Calculated properties

Compound & Space group & Case & Theory & Remark & Result \\
\hline
Al$_{2}$In$_{5}$PAs$_{6}$ & Imm2, orthorhombic & neutral H interstitial, 28-atom cell & LDA & doubtful & net spin moment of the cell 0.000 μB; largest spin moment on one atom 0.000 μB \\
La$_{2}$CaO$_{2}$ & I4/mmm, tetragonal & - & MACE-MPA-0 (machine-learned potential) & doubtful: it relaxed to a cell whose proportions differ from the given one's by over 8% & bulk modulus 37 GPa \\
Sb2SSeTe & C2/m & isolated sheet, 3-layer-thick film & TM & - & ionization potential 4.84 eV \\
CoFe$_{4}$Si & P4/mmm, tetragonal & - & PBEsol & - & lowest optical phonon at the zone centre (negative if imaginary) 150.9 cm⁻¹ \\
CrScO$_{4}$ & I4$_{1}$/amd, tetragonal & - & N12 & - & density of states within about 0.4 eV of the Fermi level 0.395 states/eV per atom; spin polarisation near the Fermi level 90.66 %; largest spin moment on one atom 0.872 μB \\
MgZn3O4 & I4/mmm & (100) surface, 10.6 Å film & mBEEF & - & ionization potential 5.09 eV \\
VBaF$_{6}$ & R-3m, rhombohedral & In on the vanadium site, 12.5% In & HSE06 & - & calculated widest gap near the Fermi level 1.956 eV; calculated gap between filled and empty levels 1.489 eV; net spin moment of the cell 6 μB; largest spin moment on one atom 0.830 μB \\
Bi2Te3 & - & sheet & HSE06 & - & ionization potential 5.68 eV \\